DFT results

We ran r2SCAN on Au8Si (I4/mmm, #139) and found that its bare conduction-electron plasma energy Ep is 6.35 eV, its minimum principal-axis bare plasma energy ħω_p,min is 6.13 eV, its localised surface plasmon Q factor (−ε1/ε2) for 633 nm light is 1.6, its solar absorptance αs (opaque) is 25 %, its VLT (10 nm film) is 40 % and its energy width ΔE of the hyperbolic window is 0.00 eV.